Calculated properties

V on S (substitutional) in a freestanding 2H-MoS2 monolayer
functional: rev-vdW-DF2
remark: such values missed their lab check
ε(+1/0) − Ev: 0.20 eV
Ec − ε(+1/0): 1.53 eV
(+1/0) transition level referenced to vacuum: -5.96 eV
ε(0/−1) − Ev: 1.66 eV
Ec − ε(0/−1): 0.07 eV
(0/-1) transition level referenced to vacuum: -4.50 eV

low-density a-InGaZnO4 model with ρ = 5.53 g·cm⁻³, O atom (neighbours Ga at 1.81 Å (which has 4 O), Zn at 1.99 Å (4 O), In at 2.06 Å (4 O); 1.8 Å from the defect) at an O vacancy (charge +2; the missing O was bonded to 3 In and 1 Ga; nearest metals Ga at 2.1 Å, In at 2.4 Å, In at 2.4 Å, In at 2.6 Å and In at 3.1 Å)
functional: r2SCAN with a full core hole
remark: such values missed their lab check; a learned potential made the glass
change in oxygen K-edge X-ray absorption onset energy from that of the same atom without the defect: 0.69 eV
ΔE_centroid (O K-edge XAS, relative to the same atom without the defect): -0.12 eV

gaseous MoCl3(OtBu), name: (tert-butoxo)trichloromolybdenum
functional: r2SCAN-D4//ωB97X-D3(BJ)
remark: not checked against measurements
vertical ionisation energy (VIE): 7.83 eV
AIE: 7.53 eV
VEA: 1.09 eV
AEA: 2.02 eV
vertical detachment energy of the anion: 2.77 eV

surface reaction IrCl(CO)3* + AlI3* ⟶ Ir(CO)3* + AlClI3* on the Al/Ir-terminated IrAl(110) slab
functional: harmonic transition-state theory on RPBE//rev-vdW-DF2
remark: the barrier may be far too high, as the path may not begin at the reactant's lowest pose; only an estimate, as no saddle converged
lg(kf/s⁻¹) at 200 °C, site-normalised, unit coverages: 4.4
lg(kf/s⁻¹) at 300 °C, site-normalised, unit coverages: 6.0
lg(kf/s⁻¹) at 400 °C, site-normalised, unit coverages: 7.1

the gas-phase dissociation Hguan⁺ → (CH3)2CHNHC(N(CH3)2)NC(CH3)2 + H⁺, parent molecule: N,N'-diisopropyl-N'',N''-dimethylguanidine
functional: ωB97M-V//ωB97X-D3(BJ)
remark: not checked against measurements
ΔE of dissociation at 0 K: 10.07 eV

Cl-covered Si(110), reaction PH3(g) + Cl* → PH2* + HCl(g) (exchange with a surface group; the two bonds swap partners) at a surface Si atom, 1.25 nm² slab cell
functional: transition-state theory on ωB97M-V//r2SCAN+rVV10 with a CCSD(T) cluster correction
remark: not checked against measurements; includes the strain of a crowded layer
base-10 logarithm of the per-site rate (s⁻¹, per free site) of barrier crossing from the gas at 1 Torr and 400 °C: -23.0
base-10 logarithm of the per-site rate (s⁻¹, per free site) of barrier crossing from the gas at 1 Torr and 600 °C: -17.3
base-10 logarithm of the per-site rate (s⁻¹, per free site) of barrier crossing from the gas at 1 Torr and 800 °C: -13.7
base-10 logarithm of the per-site rate (s⁻¹, per free site) of barrier crossing from the gas at 1 Torr and 1000 °C: -11.2

Ta3B2 (space group P4/mbm)
functional: HSE06
remark: not checked against measurements
ballistic conductance per unit area across the (001) plane: 0.599 ×10¹⁵ S/m²
ballistic conductance per unit area across the (100) plane: 0.439 ×10¹⁵ S/m²
ballistic conductance per unit area across the (110) plane: 0.431 ×10¹⁵ S/m²
ballistic conductance per unit area across the (101) plane: 0.549 ×10¹⁵ S/m²
ballistic conductance per unit area across the (111) plane: 0.519 ×10¹⁵ S/m²
direction-averaged specific Sharvin conductance: 0.480 ×10¹⁵ S/m²

non-crystalline In–Ga–Zn oxide with [In]:[Ga]:[Zn] = 1:3:2, O atom (bonded to 1 In, 1 Ga and 1 Zn; to 1 In, 1 Ga and 2 Zn without the defect; 2.56 Å from the defect) at an O vacancy (charge 0; the missing O was bonded to 2 In, 1 Ga and 1 Zn; nearest metals In at 1.8 Å, In at 1.9 Å, Ga at 2.2 Å, Zn at 2.5 Å and Ga at 3.6 Å)
functional: r2SCAN
remark: not checked against measurements; a learned potential made the glass; with the core hole its sign may differ
initial-state contribution to the O 1s binding energy shift from the average over O atoms in the defect-free film: -0.29 eV
initial-state O 1s core-level binding energy shift relative to the same atom in the defect-free structure: 0.24 eV